Calculated properties

Q: What does DFT-PBE give for BiK6SbS8 [Cm]?
A: The cell length a is 11.57 Å, the cell length b is 10.93 Å, the unit cell dimension c is 7.859 Å and the conventional unit-cell parameter β is 90.14 °.